First-principles data

Q: What does HISS give for Al on a lattice site neighboring Pt on a lattice site (Al_Si–Pt_Si) in Si-I (total spin moment of 1 μB in the 0 charge state and 0 μB in the -1 charge state) (remark: the spin is unsure; such values missed their lab check)?
A: The classical (Franck-Condon) emission energy for radiative electron capture at charge 0 is 0.45 eV, the vertical excitation energy from the defect level to the CBM, initial charge state -1 is 0.83 eV, the vertical emission energy for radiative hole capture at charge state -1 is 0.59 eV and the vertical absorption energy for exciting a valence band electron to the defect at charge 0 is 0.97 eV.

Task: estimate the r²SCAN result for substitutional Al on the Si site neighboring a Si-on-N antisite defect (Al_Si–Si_N) in beta-Si₃N₄ (3-coordinate N site, mean N–Si bond length 1.73 Å, spin-only moments 1 μB (charge +3) and 0 μB (charge +2), charge +2 in a higher-lying local minimum) (remark: one charge is never the lowest (negative U); such energies were too low in their lab check).
Answer: classical (Franck-Condon) emission energy for radiative electron capture at charge +3 3.74 eV and vertical absorption energy for exciting a valence band electron to the defect at charge +3 1.25 eV

Task: estimate the r²SCAN result for substitutional Ga on the In site neighboring an In-site vacancy (Ga_In–V_In) in bixbyite In₂O₃ (at In sites with 6 O neighbors (average 2.19 Å) and 6 O neighbors (average 2.19 Å), spin moment 1 μB in the -2 charge state and 0 μB in the -3 charge state, with the -3 charge state in a metastable structure) (remark: one charge is never the lowest (negative U); the host also self-traps holes; such energies were too low in their lab check).
Answer: vertical emission energy for radiative hole capture at charge state -3 0.91 eV

Q: What does DD-r²SCAN give for substitutional vanadium on the Al site in w-AlN (total spin moment of 0 μB in the +2 charge state and 1 μB in the +1 charge state) (remark: such values missed their lab check)?
A: The classical (Franck-Condon) emission energy for radiative electron capture at charge +2 is 4.16 eV, the vertical excitation energy from the defect level to the CBM, initial charge state +1 is 5.83 eV, the vertical emission energy for radiative hole capture at charge state +1 is 0.82 eV and the vertical absorption energy for exciting a valence band electron to the defect at charge +2 is 2.49 eV.

Task: estimate the r²SCAN result for a C interstitial (Cᵢ) in monoclinic ZrO₂ (P2₁/c, #14) (total spin moment of 0 μB in the 0 charge state and 1 μB in the -1 charge state, with a metastable structure in the 0 charge state) (remark: one charge is never the lowest (negative U); the host also self-traps holes; such energies were too low in their lab check).
Answer: vertical emission energy for radiative hole capture at charge state -1 1.52 eV

Task: estimate the HSE06 result for Cd on Ge's site in rutile GeO2 (P42/mnm) (net spin 2 μB at charge 0 and 1 μB at charge -1) (remark: such energies were too low in their lab check).
Answer: classical (Franck-Condon) emission energy for radiative electron capture at charge 0 2.33 eV, vertical excitation energy from the defect level to the CBM, initial charge state -1 3.73 eV and vertical absorption energy for exciting a valence band electron to the defect at charge 0 1.45 eV

Q: What does HSE06 give for a Pt interstitial (Ptᵢ) in alpha-Al₂O₃ (total spin moment of 0 μB in the +2 charge state and 1 μB in the +1 charge state) (remark: such energies were too low in their lab check)?
A: The classical (Franck-Condon) emission energy for radiative electron capture at charge +2 is 2.33 eV, the vertical excitation energy from the defect level to the CBM, initial charge state +1 is 6.20 eV, the vertical emission energy for radiative hole capture at charge state +1 is 1.92 eV and the vertical absorption energy for exciting a valence band electron to the defect at charge +2 is 5.78 eV.

Q: What does DD-r²SCAN give for substitutional Na on the Ga site (Na_Ga) in beta-Ga₂O₃ (C2/m, #12) (Ga site type: 6 × O at mean 2.00 Å, spin polarization 1 μB at q = +1 and 0 μB at q = 0) (remark: such values missed their lab check)?
A: The classical (Franck-Condon) emission energy for radiative electron capture at charge +1 is 2.38 eV and the vertical excitation energy from the defect level to the CBM, initial charge state 0 is 5.11 eV.